DFT results

[PBEsol] L12 TiPd3 (Pm-3m), (311) face, thickness t = 7.0 Å: theoretical band gap = 0.00 eV
[HSE06] SrAlNbO5 (C2/c), neutral interstitial Sr, 32-atom supercell: theoretical widest gap near the Fermi level = 3.562 eV, theoretical gap between filled and empty levels = 1.607 eV
[HSE06] Be2Hf (P6/mmm): density of states within about 0.4 eV of the Fermi level = 0.415 states/eV per atom
[HSE12] U3O8 (Cmmm), (100) face, thickness t = 6.9 Å: magnetic moment = 0.18 μB/atom